Simulation summary

- polar o-phase (Pca21) HfO2 (001) film with 6 layers of metal ions and vacuum on both sides, polar axis along c, uptake of 2 HF per face per 26 Å² cell, face polarity as cut: r2SCAN+rVV10 (remark: not checked against measurements; the film left that phase as it relaxed, and what it became depends on the search) spacing between cation layers 1 and 2 (counted from the polarization's positive face) 2.790 Å, spacing between cation layers 2 and 3 (counted from the polarization's positive face) 2.317 Å, spacing between cation layers 3 and 4 (counted from the polarization's positive face) 2.816 Å, spacing between cation layers 4 and 5 (counted from the polarization's positive face) 2.315 Å, spacing between cation layers 5 and 6 (counted from the polarization's positive face) 2.794 Å
- a free-standing (101) film of 8 cation layers cut from polar orthorhombic (Pca21) ZrO2, polar axis c, with 1 NH3 taken up on each face per 37 Å² cell: r2SCAN+rVV10 (remark: not checked against measurements; it may have no barrier to the lower form; only metastable) spacing between cation layers 1 and 2 (counted from the polarization's positive face) 1.527 Å, spacing between cation layers 2 and 3 (counted from the polarization's positive face) 2.069 Å, spacing between cation layers 3 and 4 (counted from the polarization's positive face) 1.724 Å, spacing between cation layers 4 and 5 (counted from the polarization's positive face) 1.873 Å, spacing between cation layers 5 and 6 (counted from the polarization's positive face) 1.835 Å, spacing between cation layers 6 and 7 (counted from the polarization's positive face) 1.953 Å
- a free-standing (001) film of 8 cation layers cut from monoclinic (P21/c) Hf0.5Zr0.5O2, Hf and Zr in alternate planes, with 2 × (O replaced by 2 F) on each face per 27 Å² cell: r2SCAN+rVV10 (remark: not checked against measurements) spacing between cation layers 1 and 2 (counted from the face with the higher vacuum level) 2.635 Å, spacing between cation layers 2 and 3 (counted from the face with the higher vacuum level) 2.596 Å, spacing between cation layers 3 and 4 (counted from the face with the higher vacuum level) 2.599 Å, spacing between cation layers 4 and 5 (counted from the face with the higher vacuum level) 2.599 Å, spacing between cation layers 5 and 6 (counted from the face with the higher vacuum level) 2.598 Å, spacing between cation layers 6 and 7 (counted from the face with the higher vacuum level) 2.594 Å